* zinc-blende GaP (space group F-43m), Ti on Ga's site, charge -1, spin 1, about Td symmetry, nucleus: Ga with 4 P at 2.35 to 2.36 Å, 7.72 Å from the atom with the most spin, mean of 12 alike: PBEsol on HSE06 geometries Voronoi atomic spin population ρ 0.002 electrons
* zinc-blende silicon carbide, Ru on the Si site (RuSi), 3C polytype, charge +1, spin 1/2, about D2d symmetry, nucleus: Si with 4 C at 1.88 to 1.89 Å, 5.35 Å from the atom with the most spin, mean of 4 alike: DD-PBE0 on HSE06 geometries Voronoi atomic spin population ρ 0.001 electrons
* monoclinic hafnium oxide (space group P2$_1$/c, No. 14), Sc–Zr complex (ScHf–ZrHf), charge +1, spin 1, about C1 symmetry, nucleus: Hf with 7 O at 2.04 to 2.24 Å, 2.16 Å from the atom with the most spin: r2SCAN on HSE06 geometries Voronoi atomic spin population ρ -0.013 electrons
* HfZrO4 (space group Pc), La on Hf's site next to Sc on Hf's site, polar orthorhombic phase, Hf and Zr in alternate (001) planes, charge -1, spin 1/2, about C1 symmetry, nucleus: La with 8 O at 2.30 to 2.94 Å, part of the defect, 2.31 Å from the atom with the most spin: HSE06 (remark: this charge is never the stable one) Voronoi atomic spin population ρ 0.031 electrons, s contribution to the site's PAW-sphere spin magnetisation 0.004 electrons, local p-channel spin population (PAW-sphere projection) 0.018 electrons, atomic d spin population ρ$_d$ (PAW sphere) 0.007 electrons, atomic f spin population ρ$_f$ (PAW sphere) 0.005 electrons
* monoclinic ZrO2 (space group P21/c), C on O's site next to Mg on Zr's site, charge +1, spin 1/2, on the O site with 3 Zr at a mean 2.09 Å, about C1 symmetry, nucleus: Mg with 4 O at 1.95 to 2.05 Å and 1 C at 2.10 Å, part of the defect, 2.1 Å from the atom with the most spin: DD-PBE0 on HSE06 geometries (remark: this charge is never the stable one) Voronoi atomic spin population ρ 0.078 electrons
* Ge (germanium), vanadium interstitial defect, at the measured lattice, charge +1, spin 2, about Td symmetry, nucleus: Ge with 4 Ge at 2.43 to 2.45 Å, 5.01 Å from the atom with the most spin, mean of 4 alike: r2SCAN on HSE06 geometries (remark: a mean over unlike nuclei or directions) Voronoi atomic spin population ρ 0.007 electrons
* zinc-blende SiGe, Ni on the Si site (NiSi), an ordered alloy, charge -2, spin 1, about C3v symmetry, nucleus: Si with 4 Ge at 2.40 to 2.41 Å, 3.87 Å from the atom with the most spin, mean of 6 alike: PBEsol on HSE06 geometries (remark: not a gapped ground state in this method) Voronoi atomic spin population ρ 0.040 electrons
* α-quartz SiO2 (space group P3221), Hf on Si's site next to Hf on Si's site, charge +1, spin 1/2, about C1 symmetry, nucleus: Si with 4 O at 1.61 Å, 4.22 Å from the atom with the most spin: r2SCAN on HSE06 geometries Voronoi atomic spin population ρ 0.000 electrons